Calculated properties

Formula, Symmetry, Case, Method, Remark, ¹⁴N nuclear quadrupole coupling constant [MHz], net spin within the atom's Voronoi cell [electrons]
c-BN, -, "O-vacancy pair (ON–VB), charge -1, spin 1/2, about Cs symmetry, nucleus: N with 3 B at 1.47 to 1.49 Å, 2.74 Å from the atom with the most spin, mean of 2 alike", r2SCAN on HSE06 geometries, -, -2.37, 0.112
2H-AlN, -, "Mg-Zn pair (MgAl–ZnAl), charge +1, spin 3/2, about C1 symmetry, nucleus: N with 3 Al at 1.88 to 1.92 Å and 1 Zn at 2.02 Å, 6.11 Å from the atom with the most spin", r2SCAN on HSE06 geometries, the ground state is unsure, 3.37, 0.364
rock salt MgO, -, "Li-N pair (LiMg–NO), charge +1, spin 1/2, about C1 symmetry, nucleus: N with 1 O at 1.44 Å, 1 Li at 1.90 Å and 3 Mg at 2.01 to 2.32 Å, part of the defect and with the most spin", r2SCAN on HSE06 geometries, this charge is never the stable one, -8.76, 0.705
C, Fd-3m, "N-N pair (NC–NC), charge +1, spin 1/2, about D3d symmetry, nucleus: N with 3 C at 1.48 Å, part of the defect and with the most spin, mean of 2 alike", r2SCAN on HSE06 geometries, -, -3.32, 0.421